| Formula | Symmetry | Case | Method | Result |
|---|---|---|---|---|
| cubic F₆GaY | Fm-3m, No. 225 | (001) in-plane biaxial strain of +2%, no out-of-plane cell relaxation | PBEsol | strain energy per atom 10.12 meV/atom; half-trace of the in-plane stress tensor (compression negative) 4.609 GPa |
| rhombohedral Cd₃Mg₂S₅ | R-3m, No. 166 | +2% isotropic strain within the (10-10) plane | HSE06 | computed Eg^dir 2.309 eV |